Computed values

We ran r2SCAN+U+rVV10 on K2MoOCl5 (potassium pentachlorooxomolybdate(V)) (#62) (remark: without LO-TO splitting) and found that its highest optical phonon frequency at Γ is 1016 1/cm.

When AlMnPt (#194) is calculated with GGA-PBEsol, the ρa(300 K) is 12 uOhm cm and the ρ (I ∥ c) at room temperature is 15 uOhm cm.

When Hg4Pt (#229) is calculated with r2SCAN+SOC (remark: The undoped crystal's own electrons and holes change the coefficient by 10 μV/K or more up to 10²¹ per cm³ at 300 K, up to 10²¹ at 600 K and up to 10²¹ at 900 K, and the second set's often at heavier doping and lower temperature too. Those values hang on the overlap, and on giving electrons and holes the same relaxation time. HSE06 gives these bands no gap), the intrinsic Seebeck coefficient at room temperature is 18 μV K⁻¹, the intrinsic Seebeck coefficient at 600 K is 32 μV K⁻¹ and the intrinsic Seebeck coefficient at 900 K is 39 μV K⁻¹.

When holes in Ag2MgSSe3Si (#8) is calculated with HSE06+SOC, the thermoelectric power (TEP) at 600 K with doping of 1e+18 per cubic centimetre is 678 μV K⁻¹, the thermoelectric power (TEP) at 600 K with doping of 1e+19 per cubic centimetre is 480 μV K⁻¹, the thermoelectric power (TEP) at 600 K with doping of 1e+20 per cubic centimetre is 286 μV K⁻¹ and the thermoelectric power (TEP) at 600 K with doping of 1e+21 per cubic centimetre is 116 μV K⁻¹.